Calculated properties

Tl2SrO2F4 in Ccce by HSE06 -> band gap by HSE06 1.20 eV
Tl3Ta3O6(BO3)2 in P-62m by HSE06 -> band gap by HSE06 3.36 eV
He2MnMoF6 in Fm-3m by HSE06 -> band gap by HSE06 2.27 eV
Mn7O8 in C2 by HSE06 -> band gap by HSE06 1.62 eV
europium(II) sulfate in I4_1/a by HSE06 -> band gap by HSE06 4.33 eV
Na2MnIrO6 in R3 by HSE06 -> band gap by HSE06 1.72 eV
FeS2O7 in C2 by HSE06 -> band gap by HSE06 4.21 eV
MnCrO3 in Pna2_1 by HSE06 -> band gap by HSE06 1.60 eV
FeV2O4 in I4_1/amd by HSE06 -> band gap by HSE06 1.53 eV
LiCr15O16 in Pmmm by HSE06 -> band gap by HSE06 1.40 eV
BaSmMn2O5 in P4/mmm by HSE06 (remark: 4f levels left out) -> band gap by HSE06 0.00 eV
NiCoMoO6 in P312 by HSE06 -> band gap by HSE06 2.02 eV